Computed values

Task: estimate the HSE06+D3(BJ) result for Se at the Te position (site 3 of 3) in Pt3 S5 Sn1 Te3 [P1, No. 1] (sublattice concentration 1/6) (remark: doubtful: it includes the strain energy of another functional's geometry).
Answer: substitution energy E_sub -0.17 eV

Task: estimate the PET-OMat-S (machine-learned potential) result for Co4 Cu1 Sc5 (110) [P4/mmm, No. 123] (8.7 Å thick film).
Answer: E_surf 1.43 J/m^2

Q: What does MGGAC give for a neutral Ag vacancy in Ag2 Pd3 Y3 [P6₃/mcm, No. 193] (32 atoms per supercell)?
A: The density of states N(E) averaged over approximately EF ± 0.4 eV is 0.585 states/eV per atom.

Task: estimate the PET-OMat-S (machine-learned potential) result for Co1 Ge3 Ni3 Zr2 [Amm2, No. 38].
Answer: volume 14.4 Å3/atom

Task: estimate the LAK result for OsAl2 [I4/mmm].
Answer: computed Eg^dir 1.680 eV

Task: estimate the PBEsol result for Sb substituting for Te (4-fold site) in AuInTe2 [P21] (1 in 16).
Answer: computed E_LUMO − E_HOMO 0.000 eV

Task: estimate the PBEsol result for As2 Ni1 Sr1 Ta1 [F222, No. 22].
Answer: volume 20.0 Å3/atom

Q: What does PBEsol give for Hf1 Se4 Ti1 [Imma, No. 74] (remark: without LO-TO splitting)?
A: The highest Γ-point phonon frequency is 273 cm^-1.

Task: estimate the BEEF-vdW result for B at the Si position in Fe3 Nb1 O14 Si2 Sr3 [P321, No. 150] (sublattice concentration 1/6) (remark: not the ground state; doubtful: it includes the strain energy of another functional's geometry).
Answer: substitution energy E_sub 3.11 eV

Task: estimate the PBEsol result for a neutral Pb-on-Cu antisite in Cu1 F6 Pb1 [P1̄, No. 2] (32 atoms per supercell).
Answer: mean outward displacement of first-shell atoms from the defect site 0.338 Å and largest displacement magnitude among host-lattice atoms 0.487 Å

Task: estimate the HISS+SOC result for Ag1 Fe1 Sc2 (110) [P4/mmm, No. 123] (8.8 Å thick film) (remark: doubtful).
Answer: WF 3.69 eV

Q: What does r2SCAN give for a (001) film of PtNi2 (about 11 Å thick, with Cu for the outermost Ni) (remark: doubtful)?
A: The net spin moment is 0.54 μ_B/atom.

Task: estimate the PBEsol result for the (010) surface of MgMnZn6 [Amm2] (4.1 Å film).
Answer: net spin moment 0.41 μ_B/atom

Q: What does HSE06+D3 give for an ultrathin sheet of Br1 Cl2 Tl1 [Cm, No. 8] (layer count 1)?
A: The computed Eg^dir is 3.309 eV.

Task: estimate the PBEsol result for the (010) surface of Cd4HgSeTe4 [Cm] (6.8 Å film).
Answer: CBM depth below vacuum 3.90 eV

Task: estimate the PBEsol result for Sn at the Ga position (site 2 of 2) in As1 Ga2 In3 P4 [Cm, No. 8] (sublattice concentration 1/6) (remark: doubtful).
Answer: substitution energy E_sub 1.08 eV

Q: What does PBEsol give for Ti substituting for Ba in Ba2CuO3 [Immm] (1 in 10) (remark: doubtful: two programs disagree under PBEsol)?
A: The density of states N(E) averaged over approximately EF ± 0.4 eV is 0.206 states/eV per atom, the total spin moment ms of the cell is 1.001 μ_B and the maximum atom-resolved spin moment is 0.400 μ_B.

Q: What does r2SCAN give for Ba at the Cs position (site 1 of 2) in Cs3 O4 Re1 [I4̄2m, No. 121] (sublattice concentration 1/12)?
A: The a-axis lattice constant is 6.673 Å, the unit-cell parameter c is 8.358 Å, the ⟨d⟩ from the doped site to its 4 NNs is 2.802 Å and the volumetric strain based on volume per atom is -3.340 %.

Task: estimate the r2SCAN result for Cd substituting for Cu (site 1 of 3) in Ag5Cu3 [P4mm] (1 in 12).
Answer: density of states N(E) averaged over approximately EF ± 0.4 eV 0.276 states/eV per atom

Task: estimate the r2SCAN result for Al3 Cu1 Y2 (112̄0) [P3m1, No. 156] (4.4 Å thick film).
Answer: mean NN distance 2.645 Å, z_max − z_min of the slab's atomic positions 3.280 Å and min. internuclear distance 2.416 Å

Task: estimate the EAM (force field) result for the (100) surface of WPd3 [Pmmn] (9.0 Å film).
Answer: E_surf 1.55 J/m^2

Task: estimate the DD-r²SCANH result for Ba2 O5 Sc2 [P4/mmm, No. 123].
Answer: computed largest spacing between adjacent energy levels near the Fermi level 3.621 eV and computed E_LUMO − E_HOMO 3.621 eV

Q: What does HSE06 give for the (100) surface of La2Ru2Al [Immm] (4.0 Å film) (remark: doubtful: it includes the strain energy of another functional's geometry)?
A: The E_surf is 1.02 J/m^2.

Task: estimate the SOGGA result for Ag2 Ca8 Rh1 (100) [C2/m, No. 12] (8.7 Å thick film).
Answer: computed bandgap energy 0.00 eV

Task: estimate the PBEsol result for Ba2 S1 Se1 Sr1 Te1 [Pm, No. 6].
Answer: heat of formation -1.95 eV atom⁻¹

Q: What does r2SCAN give for a neutral Mg-on-Ag antisite in Ag1 Cs1 Mg1 S2 [Cmme, No. 67] (30 atoms per supercell)?
A: The total spin moment ms of the cell is 1 μ_B and the maximum atom-resolved spin moment is 0.146 μ_B.

Q: What does rev-vdW-DF2 give for Br4 Cl3 I1 [Imm2, No. 44]?
A: The volume is 30.2 Å3/atom.

Q: What does r²SCAN+SOC give for a neutral Hf vacancy in Hf1 N5 Nb1 Zr3 [I4mm, No. 107] (50 atoms per supercell) (remark: doubtful: the cells may differ in a second way, such as a distortion that only some of them made, so their differences needn't come from the stated change)?
A: The density of states N(E) averaged over approximately EF ± 0.4 eV is 0.317 states/eV per atom.

Task: estimate the PET-OMat-S (machine-learned potential) result for Ta substituting for Ti in TiAl2 [I41/amd] (1 in 8).
Answer: substitution energy E_sub 0.56 eV

Q: What does PET-OMAD-S (machine-learned potential) give for Cu1 In1 Rh1 Zr1 (110) [F4̄3m, No. 216] (9.1 Å thick film)?
A: The E_surf is 1.47 J/m^2.

Task: estimate the vdW-DF result for Cu1 Ge1 Sc1 (101̄0) [P6̄2m, No. 189] (5.6 Å thick film).
Answer: WF 2.94 eV

Task: estimate the r²SCAN+SOC result for Ir5 V1 [Cmmm, No. 65].
Answer: density of states N(E) averaged over approximately EF ± 0.2 eV 0.587 states/eV per atom